1. Cd7S5SeTe (R3m): PET-OMat-S (machine-learned potential) Voigt–Reuss–Hill shear modulus 16.19 GPa, Hill Young's modulus EH 43.67 GPa, elastic stiffness coefficient c11 70.53 GPa, elastic stiffness coefficient c12 39.49 GPa, elastic stiffness coefficient c13 32.57 GPa, elastic stiffness coefficient c33 82.00 GPa
2. Ta2In (I4/mmm): PET-OMat-S (machine-learned potential) Voigt–Reuss–Hill shear modulus 70.78 GPa, Hill Young's modulus EH 182.8 GPa, elastic stiffness coefficient c11 217.7 GPa, elastic stiffness coefficient c12 162.4 GPa, elastic stiffness coefficient c13 95.22 GPa, elastic stiffness coefficient c33 192.7 GPa
3. LuCu₅ (P6/mmm): PET-OMat-S (machine-learned potential) Voigt–Reuss–Hill shear modulus 44.69 GPa, Hill Young's modulus EH 118.7 GPa, elastic stiffness coefficient c11 172.3 GPa, elastic stiffness coefficient c12 82.67 GPa, elastic stiffness coefficient c13 81.93 GPa, elastic stiffness coefficient c33 197.2 GPa
4. C18H15IF3NO (P1): SevenNet-l3i5+D3(BJ) (machine-learned potential) Voigt–Reuss–Hill shear modulus 4.33 GPa, Hill Young's modulus EH 11.52 GPa, Poisson's ratio from the Hill-averaged bulk and shear moduli 0.331
5. Cr₂Pt₃ (I4/mmm): SevenNet-l3i5 (machine-learned potential) Voigt–Reuss–Hill shear modulus 74.28 GPa, Hill Young's modulus EH 195.9 GPa, elastic stiffness coefficient c11 322.6 GPa, elastic stiffness coefficient c12 79.31 GPa, elastic stiffness coefficient c13 135.8 GPa, elastic stiffness coefficient c33 273.1 GPa
6. ScOs2Ge2 (I4/mmm): MACE-MPA-0 (machine-learned potential) Voigt–Reuss–Hill shear modulus 35.69 GPa, Hill Young's modulus EH 99.51 GPa, elastic stiffness coefficient c11 203.6 GPa, elastic stiffness coefficient c12 113.5 GPa, elastic stiffness coefficient c13 141.4 GPa, elastic stiffness coefficient c33 222.9 GPa
7. Ni₅Si (Cmmm): PET-OMat-S (machine-learned potential) Voigt–Reuss–Hill shear modulus 81.20 GPa, Hill Young's modulus EH 215.6 GPa, Poisson's ratio from the Hill-averaged bulk and shear moduli 0.327, polycrystalline longitudinal elastic wave velocity vl 6.172 km s⁻¹, polycrystalline transverse sound velocity 3.126 km s⁻¹, Debye temperature derived from elastic moduli 473.3 K
8. Y4SnWS2 (P2/m): PET-OMAD-S (machine-learned potential) Voigt–Reuss–Hill shear modulus 30.01 GPa, Hill Young's modulus EH 80.30 GPa, Poisson's ratio from the Hill-averaged bulk and shear moduli 0.338, polycrystalline longitudinal elastic wave velocity vl 4.300 km s⁻¹, polycrystalline transverse sound velocity 2.127 km s⁻¹, Debye temperature derived from elastic moduli 251.4 K
9. 1T-PtS₂: BEEF-vdW (remark: doubtful: it relaxed to a cell whose proportions differ from the given one's by over 8%) Voigt–Reuss–Hill shear modulus 19.08 GPa, Hill Young's modulus EH 47.59 GPa, elastic stiffness coefficient c11 151.8 GPa, elastic stiffness coefficient c12 42.54 GPa, elastic stiffness coefficient c13 9.70 GPa
10. Ga₅AlN₃As₃ (P3m1): SevenNet-0 (machine-learned potential) Voigt–Reuss–Hill shear modulus 17.98 GPa, Hill Young's modulus EH 48.83 GPa, elastic stiffness coefficient c11 75.51 GPa, elastic stiffness coefficient c12 52.78 GPa, elastic stiffness coefficient c13 40.64 GPa, elastic stiffness coefficient c33 97.55 GPa
11. Ta₄VMn₅ (P4/mmm): PET-OMat-S (machine-learned potential) Voigt–Reuss–Hill shear modulus 103.0 GPa, Hill Young's modulus EH 268.3 GPa, elastic stiffness coefficient c11 427.4 GPa, elastic stiffness coefficient c12 123.5 GPa, elastic stiffness coefficient c13 126.9 GPa, elastic stiffness coefficient c33 428.6 GPa
12. C5H8Cl8V2O5 (P21/c), on the lattice of C5H8Cl8Nb2O5: r2SCAN+D3(BJ) Voigt–Reuss–Hill shear modulus 2.23 GPa, Hill Young's modulus EH 5.29 GPa, Poisson's ratio from the Hill-averaged bulk and shear moduli 0.187
13. ordered CsEuP₀.₅As₀.₅ (P4mm): MACE-MPA-0 (machine-learned potential) Voigt–Reuss–Hill shear modulus 7.69 GPa, Hill Young's modulus EH 20.49 GPa, elastic stiffness coefficient c11 31.35 GPa, elastic stiffness coefficient c12 10.12 GPa, elastic stiffness coefficient c13 17.02 GPa, elastic stiffness coefficient c33 34.08 GPa
14. Cu₂CdSnTe₄ (Pmm2): PET-MAD-S 1.6 (machine-learned potential) Voigt–Reuss–Hill shear modulus 16.03 GPa, Hill Young's modulus EH 43.06 GPa, Poisson's ratio from the Hill-averaged bulk and shear moduli 0.343, polycrystalline longitudinal elastic wave velocity vl 3.363 km s⁻¹, polycrystalline transverse sound velocity 1.643 km s⁻¹, Debye temperature derived from elastic moduli 176.1 K
15. LuAgO₂ (P6₃/mmc): DFT (PBEsol) Voigt–Reuss–Hill shear modulus 32.48 GPa, Hill Young's modulus EH 89.53 GPa, elastic stiffness coefficient c11 183.9 GPa, elastic stiffness coefficient c12 62.47 GPa, elastic stiffness coefficient c13 88.41 GPa
16. CrN₂ (P6̄m2): vdW-DF Voigt–Reuss–Hill shear modulus 220.2 GPa, Hill Young's modulus EH 531.8 GPa, elastic stiffness coefficient c11 485.0 GPa, elastic stiffness coefficient c12 153.1 GPa, elastic stiffness coefficient c13 128.7 GPa
17. ordered Sr₀.₇₅Ca₀.₂₅NiO₂ (Pm): rigid-ion Morse (force field) Voigt–Reuss–Hill shear modulus 53.38 GPa, Hill Young's modulus EH 137.7 GPa, Poisson's ratio from the Hill-averaged bulk and shear moduli 0.289, polycrystalline longitudinal elastic wave velocity vl 5.779 km s⁻¹, polycrystalline transverse sound velocity 3.145 km s⁻¹, Debye temperature derived from elastic moduli 446.5 K
18. InGa₃Al₂N₆ (C222): PET-OMAD-S (machine-learned potential) Voigt–Reuss–Hill shear modulus 89.04 GPa, Hill Young's modulus EH 228.5 GPa, Poisson's ratio from the Hill-averaged bulk and shear moduli 0.283, estimated Vickers hardness (empirical correlation) 13.45 GPa, polycrystalline longitudinal elastic wave velocity vl 7.339 km s⁻¹, polycrystalline transverse sound velocity 4.036 km s⁻¹
19. LiPd₂ (Fd3̄m): SevenNet-0 (machine-learned potential) Voigt–Reuss–Hill shear modulus 33.68 GPa, Hill Young's modulus EH 92.22 GPa, elastic stiffness coefficient c11 139.3 GPa, elastic stiffness coefficient c12 106.5 GPa, elastic stiffness coefficient c44 54.33 GPa, Poisson's ratio from the Hill-averaged bulk and shear moduli 0.369
20. GeSi4C5 (P3m1): DFT (PBEsol) Voigt–Reuss–Hill shear modulus 177.5 GPa, Hill Young's modulus EH 417.5 GPa, elastic stiffness coefficient c11 481.9 GPa, elastic stiffness coefficient c12 105.2 GPa, elastic stiffness coefficient c13 58.79 GPa
21. Li₂SrCrO₄ (I4̄2m): SevenNet-l3i5 (machine-learned potential) Voigt–Reuss–Hill shear modulus 34.23 GPa, Hill Young's modulus EH 89.12 GPa, elastic stiffness coefficient c11 144.8 GPa, elastic stiffness coefficient c12 44.39 GPa, elastic stiffness coefficient c13 55.79 GPa, elastic stiffness coefficient c33 87.53 GPa
22. In₄Hf₂WO₁₂ (P1): PET-MAD-S 1.6 (machine-learned potential) Voigt–Reuss–Hill shear modulus 74.42 GPa, Hill Young's modulus EH 197.2 GPa, Poisson's ratio from the Hill-averaged bulk and shear moduli 0.325, polycrystalline longitudinal elastic wave velocity vl 5.754 km s⁻¹, polycrystalline transverse sound velocity 2.933 km s⁻¹, Debye temperature derived from elastic moduli 426.9 K
23. IrCo₄NiGa₂ (R3̄m): SevenNet-l3i5 (machine-learned potential) Voigt–Reuss–Hill shear modulus 36.21 GPa, Hill Young's modulus EH 102.7 GPa, elastic stiffness coefficient c11 338.2 GPa, elastic stiffness coefficient c12 182.7 GPa, elastic stiffness coefficient c13 126.1 GPa, elastic stiffness coefficient c33 345.4 GPa
24. VCu₃ (P6₃/mmc): MACE-MPA-0 (machine-learned potential) (remark: not the ground state) Voigt–Reuss–Hill shear modulus 48.26 GPa, Hill Young's modulus EH 129.0 GPa, ΔE (vs. P4/mmm phase) 101.5 meV per atom, Poisson's ratio from the Hill-averaged bulk and shear moduli 0.336, polycrystalline longitudinal elastic wave velocity vl 4.976 km s⁻¹, polycrystalline transverse sound velocity 2.473 km s⁻¹
25. VMoSiC₃ (P3m1): PET-MAD-S 1.6 (machine-learned potential) Voigt–Reuss–Hill shear modulus 87.69 GPa, Hill Young's modulus EH 231.2 GPa, elastic stiffness coefficient c11 338.8 GPa, elastic stiffness coefficient c12 120.9 GPa, elastic stiffness coefficient c13 147.1 GPa, elastic stiffness coefficient c33 413.7 GPa
26. SrMn₂F₆ (P3̄1m): PET-OMat-S (machine-learned potential) Voigt–Reuss–Hill shear modulus 23.37 GPa, Hill Young's modulus EH 62.05 GPa, elastic stiffness coefficient c11 96.25 GPa, elastic stiffness coefficient c12 52.71 GPa, elastic stiffness coefficient c13 47.54 GPa, elastic stiffness coefficient c33 65.57 GPa
27. NaBaHfNbO₆ (F4̄3m): SevenNet-l3i5+D3(BJ) (machine-learned potential) Voigt–Reuss–Hill shear modulus 96.31 GPa, Hill Young's modulus EH 243.7 GPa, elastic stiffness coefficient c11 352.6 GPa, elastic stiffness coefficient c12 83.08 GPa, elastic stiffness coefficient c44 76.72 GPa, Poisson's ratio from the Hill-averaged bulk and shear moduli 0.265
28. Mg₂GaSbN₄ (Pmc2₁): PET-MAD-S 1.6 (machine-learned potential) Voigt–Reuss–Hill shear modulus 71.40 GPa, Hill Young's modulus EH 181.5 GPa, highest zone-center phonon frequency of the computed cell 725.4 cm-1, relative energy E_rel (reference: Pmn21 ordering) 58.45 meV per atom, Poisson's ratio from the Hill-averaged bulk and shear moduli 0.271, polycrystalline longitudinal elastic wave velocity vl 6.945 km s⁻¹
29. Sc₄Po₃Te (Pm3̄m): PET-MAD-S 1.6 (machine-learned potential) Voigt–Reuss–Hill shear modulus 23.00 GPa, Hill Young's modulus EH 60.96 GPa, elastic stiffness coefficient c11 139.8 GPa, elastic stiffness coefficient c12 17.31 GPa, elastic stiffness coefficient c44 10.24 GPa, Poisson's ratio from the Hill-averaged bulk and shear moduli 0.325
30. Ca₄Pd₂Au (R3̄m): PET-OMAD-S (machine-learned potential) Voigt–Reuss–Hill shear modulus 19.29 GPa, Hill Young's modulus EH 50.81 GPa, elastic stiffness coefficient c11 68.49 GPa, elastic stiffness coefficient c12 37.41 GPa, elastic stiffness coefficient c13 33.38 GPa, elastic stiffness coefficient c33 70.59 GPa
31. RbTlSc2S4 (P-6m2): PET-MAD-S 1.6+D3(BJ) (machine-learned potential) Voigt–Reuss–Hill shear modulus 31.83 GPa, Hill Young's modulus EH 79.35 GPa, elastic stiffness coefficient c11 97.03 GPa, elastic stiffness coefficient c12 31.02 GPa, elastic stiffness coefficient c13 27.97 GPa, elastic stiffness coefficient c33 101.8 GPa
32. InAlTe2 (R-3m): SevenNet-0 (machine-learned potential) Voigt–Reuss–Hill shear modulus 17.21 GPa, Hill Young's modulus EH 43.83 GPa, elastic stiffness coefficient c11 58.00 GPa, elastic stiffness coefficient c12 15.80 GPa, elastic stiffness coefficient c13 23.58 GPa, elastic stiffness coefficient c33 47.89 GPa